Calculated properties

Task: estimate the HISS result for Ni3AgSn3 (010) (Cm) (slab thickness = 6.1 Å) (remark: doubtful: it includes the strain energy of another functional's geometry).
Answer: surface formation energy 1.05 J m⁻²

Task: estimate the LDA result for the (111) surface of Ca2Rh6B (Fm-3m) (18.7 Å film) (remark: doubtful: it includes the strain energy of another functional's geometry).
Answer: surface formation energy 1.84 J m⁻²

Q: What does WC give for Ba3Cu2O5 (010) (Immm) (slab thickness = 4.0 Å) (remark: doubtful: it includes the strain energy of another functional's geometry)?
A: The surface formation energy is 0.85 J m⁻².

Q: What does GGA-PBEsol give for the (001) surface of Au2Cu3Al2 (C2/m) (12.6 Å film)?
A: The surface formation energy is 1.34 J m⁻².

Task: estimate the r2SCAN+D3(BJ)-ATM result for Ti3Mo5 (010) (C2/m) (slab thickness = 4.5 Å).
Answer: surface formation energy 2.84 J m⁻²

Q: What does BLYP give for ordered CdS0.75Te0.25 (010) (Cm) (slab thickness = 8.5 Å) (remark: doubtful: it includes the strain energy of another functional's geometry)?
A: The surface formation energy is 0.17 J m⁻².

Q: What does GGA-PBEsol give for the (100) surface of CdHg2SeTe2 (Imm2) (4.5 Å film)?
A: The surface formation energy is 0.19 J m⁻².

Task: estimate the HSE06 result for Rb3AuSn4 (100) (Pmmn) (slab thickness = 14.1 Å).
Answer: surface formation energy 0.23 J m⁻²